Simulation summary

According to r2SCAN, V5Zn (Cmmm) has a volume of 13.3 Å^3/atom.